Simulation summary

Crystal & Symmetry & System & Theory & Cl–Si distance to the 4 nearest Si neighbors [angstrom] & Harmonic chlorine–silicon stretch constant for the 4 closest silicon atoms [eV/Å²] \\
\hline
3C-SiC & F-43m & Cl on C's site, charge +1 & r2SCAN & 2.32 & 1.3 \\